DFT results

clean Pt(111) surface, one impact of a neutral 6.8 eV Xe atom, incident at 30° from the normal, on a line that passes 1.00 Å from Pt at the top and 1.90 Å from Pt at the top, slab at 0 K, depths below the host's highest atom, negative above it; r2SCAN molecular dynamics (remark: one trajectory, not a mean); depth of the impinging particle after 1.3 fs of simulation time: -4.41 angstrom; depth of the impinging particle after 24 fs of simulation time: -3.78 angstrom; depth of the impinging particle after 44.4 fs of simulation time: -3.21 angstrom; depth of the impinging particle after 64.9 fs of simulation time: -2.65 angstrom; depth of the impinging particle after 86.4 fs of simulation time: -2.10 angstrom; depth of the impinging particle after 107.2 fs of simulation time: -1.73 angstrom
clean W(110) surface, one impact of a neutral 25 eV Ar atom, incident along the normal, aimed at a point 0.1 Å from the highest W atom, on a line that passes 0.10 Å from W at the top and 1.48 Å from W 2.1 Å below the top, slab at 0 K, depths below the host's highest atom, negative above it; r2SCAN molecular dynamics (remark: one trajectory, not a mean); depth of the impinging particle after 1.2 fs of simulation time: -4.27 angstrom; depth of the impinging particle after 7.1 fs of simulation time: -3.62 angstrom; depth of the impinging particle after 13 fs of simulation time: -2.97 angstrom; depth of the impinging particle after 19 fs of simulation time: -2.32 angstrom; depth of the impinging particle after 25.3 fs of simulation time: -1.68 angstrom; depth of the impinging particle after 29.6 fs of simulation time: -1.45 angstrom